Calculated properties

orthorhombic Ag$_2$CaGeS$_4$(100) slab (I222, no. 23), film 16.9 angstroms in thickness; rev-vdW-DF2; electron affinity (EA) 4.9 eV
cubic CoUBa$_2$O$_6$ (Fm$\bar{3}$m, no. 225), Nb substitutional on U, 1-in-4 replacement; HSEsol; net spin magnetisation per cell 13 Bohr magnetons; maximum local spin moment 2.880 Bohr magnetons
monoclinic W$_3$P (C2, no. 5), As substitutional on P, 1-in-8 replacement; vdW-DF-C09; DOS within ~0.4 eV of E$_F$ 0.605 states/eV per atom
tetragonal ZnAg$_2$Ca$_3$ (P4/mmm, no. 123); DFT (PBEsol); volume per atom 24 Å^3/atom
tetragonal NbHf$_2$Sb (P4/mmm, no. 123), Ta substitutional on Nb, 1-in-8 replacement; BLYP (remark: doubtful: it includes the strain energy of another functional's geometry); substitution energy 0.2 eV
hexagonal CoRuNb(11$\bar{2}$0) slab (P6$_3$/mmc, no. 194), film 8.4 angstroms in thickness; HSE06 hybrid DFT; DOS within ~0.2 eV of E$_F$ 0.514 states/eV per atom
tetragonal BiIn$_2$Ag$_9$ (P4/mmm, no. 123), neutral In interstitial, 24 atoms/cell; rev-vdW-DF2; DOS within ~0.4 eV of E$_F$ 0.276 states/eV per atom
cubic IrNbTaTi (F$\bar{4}$3m, no. 216), neutral Nb antisite on the Ta site, 32-atom supercell, elemental reference states; HSE06 hybrid DFT (remark: doubtful: it includes the strain energy of another functional's geometry); defect formation energy 0.1 eV
orthorhombic LaCa$_3$Ge$_2$(110) slab (Pmc2$_1$, no. 26), film 12.7 angstroms in thickness; HSE06 hybrid DFT (remark: doubtful: it includes the strain energy of another functional's geometry); surface energy σ 0.9 J/m2
GaAl5P3As3 (Pm), neutral Al vacancy (site 2 of 5), 24-atom cell, from the pure elements; TM (remark: doubtful: it includes the strain energy of another functional's geometry); defect formation energy 3.9 eV
orthorhombic GeS$_2$ (Fdd2, no. 43), I substitutional on S (site 2 of 3), 1-in-24 replacement; r2SCAN meta-GGA; net spin magnetisation per cell 1 Bohr magnetons; maximum local spin moment 0.227 Bohr magnetons
CaMg5Ag2 (Immm), (100) surface, 9.0 Å film; DFT (PBEsol); DOS within ~0.2 eV of E$_F$ 0.636 states/eV per atom
RhPt2ZnO6 (Cmmm), Pd substituting for Pt, 1 in 6; vdW-DF-cx (remark: doubtful: it includes the strain energy of another functional's geometry); substitution energy 0.3 eV
ZnMoO4 (P2/c), P substituting for Zn, 1 in 4; HSE06 hybrid DFT; substitution energy 0.3 eV
WMoS4 (Cm), sheet, 2 layers; rev-vdW-DF2 (remark: doubtful); E$_{vac}$ − E$_{VBM}$ 5.6 eV
tetragonal Pt$_4$Fe(110) slab (I4/m, no. 87), film 4.3 angstroms in thickness; HISS (remark: doubtful: the cells may be in different spin or electronic states, so their differences needn't come from the stated change); net spin moment 1.2 μB per atom
monoclinic SO$_3$ (P2$_1$/c, no. 14); DFT (PBEsol); calculated largest gap near E$_F$ 5.356 eV; calculated gap between the highest occupied and lowest unoccupied levels 5.356 eV
SrCu3 (R-3m), (11-20) surface, 8.3 Å film; N12-SX; calculated bandgap energy 0.0 eV
Ni3CuAl2 (P4/mmm); DFT (PBEsol); bulk modulus K 181 GPa
triclinic Ge$_{11}$Si (P1, no. 1), neutral Si antisite on the Ge site (site 2 of 6), 36 atoms/cell; HSE06 hybrid DFT; calculated largest gap near E$_F$ 0.804 eV; calculated gap between the highest occupied and lowest unoccupied levels 0.804 eV
Mo4C3Si (Pmm2), In substituting for Si, 1 in 4; DFT-LDA (remark: doubtful: it includes the strain energy of another functional's geometry); substitution energy 4.5 eV
orthorhombic KIO$_2$F$_2$ (Pca2$_1$, no. 29); r2SCAN meta-GGA; calculated largest gap near E$_F$ 4.747 eV; calculated gap between the highest occupied and lowest unoccupied levels 4.747 eV
TiRh2Ni (P4/mmm), neutral Ni-on-Rh antisite, 32-atom cell; HISS; DOS within ~0.4 eV of E$_F$ 0.542 states/eV per atom
monoclinic NiPd$_3$Fe$_4$(010) slab (C2/m, no. 12), film 6.8 angstroms in thickness; r2SCAN meta-GGA; mean distance to the closest neighbouring atom 2.474 Å; slab thickness between the outermost nuclei 5.500 Å; separation of the closest pair of atoms 2.358 Å
rhombohedral Zn$_5$Cd$_2$S$_5$Se$_2$ (R3m, no. 160), neutral Zn vacancy (site 1 of 5), 42 atoms/cell; PBEsol+D3(BJ) (remark: doubtful: the moment doesn't fit the electron count, so bands are partly filled on this k-mesh); net spin magnetisation per cell 0.901 Bohr magnetons; maximum local spin moment 0.165 Bohr magnetons
geikielite (MgTiO3) (R-3), (10-11) surface, 16.7 Å film; r²SCAN+D3(BJ); surface energy σ 1.8 J/m2
hexagonal Cu$_3$Pt(0001) slab (P6$_3$/mmc, no. 194), film 10.6 angstroms in thickness; TM (remark: doubtful); DOS within ~0.2 eV of E$_F$ 0.425 states/eV per atom
tetragonal RuCs$_4$O$_4$ (I4/m, no. 87); PET-OMat-S (machine-learned potential) (remark: not the ground state); volume per atom 26 Å^3/atom
tetragonal HfPb$_2$Ba$_4$O$_8$ (I4/mmm, no. 139); DFT (PBEsol); ΔH$_f$ -2.4 eV atom⁻¹
MnCo2Al3 (P4/mmm), (110) surface, 4.0 Å film; HSE06 hybrid DFT; calculated bandgap energy 0.0 eV
monoclinic In$_4$AsP$_3$S$_8$Se$_8$ (C2, no. 5); DFT (PBEsol); directionally averaged hole effective mass (harmonic mean) 0.663 m_0; enthalpy of mixing ΔH$_{mix}$ from the C2 end members InPS$_2$Se$_2$ and InAsS$_2$Se$_2$ 0.371 meV atom⁻¹
monoclinic Al$_3$GaB$_4$N$_8$ (Cm, no. 8), P substitutional on N (site 3 of 8), 1-in-16 replacement; vdW-DF (remark: doubtful: it includes the strain energy of another functional's geometry); substitution energy 7.1 eV